| Compound | Case | Functional | Remark | Result |
|---|---|---|---|---|
| a-InGaZnO (In:Ga:Zn = 5:1:6) | O atom (neighbours In at 2.16 Å (which has 5 O), In at 2.16 Å (5 O), In at 2.26 Å (5 O), In at 2.27 Å (6 O); 2.71 Å from the defect) at an O vacancy (charge +2; the missing O was bonded to 3 In; nearest metals In at 2.1 Å, In at 2.3 Å, In at 2.4 Å, In at 3.0 Å and In at 3.2 Å), broadened by 1 eV, energy scale aligned to the experimental peak of ZnO | r2SCAN with a full core hole | such values missed their lab check; a learned potential made the glass | E_onset (O K-edge, σ = 0.25 Mb) 531.16 eV; O K-edge XAS centroid (528–548 eV) 537.95 eV; X-ray absorption peak energy E_p (O K edge, 1st of 2 peaks) 534.6 eV; O K-edge XAS peak position (peak 2 of 2) 537.4 eV |
| a-InGaZnO (In:Ga:Zn = 1:3:6) | Ga atom (bonded to 4 O at 1.79 to 1.89 Å), quenched sample no. 6, free of defects | LAK on r2SCAN geometries | such values missed their lab check; a learned potential made the glass | C_Q (e²qQ/h) of ⁷¹Ga 16.5 MHz |